compound & space group & system & method & result \\
\hline
Ge5C & P3m1 & (11-20) surface, 7.5 Å film & r2SCAN meta-GGA & surface energy per unit area 0.77 J m⁻² \\
Cu2WS4 (copper tungsten sulfide) & - & ultrathin sheet & PBEsol+U & electron affinity (EA) 4.19 eV \\
orthorhombic ruthenium diboride(100) slab & - & 5.7 Å film & r2SCAN meta-GGA & average nearest-neighbor distance 1.850 Å; slab thickness between the outermost nuclei 4.121 Å; smallest interatomic separation 1.700 Å \\
BaAg2S2 & P-3m1 & - & PET-OMat-S+D3(BJ) (machine-learned potential) & ΔHf -0.94 eV/atom \\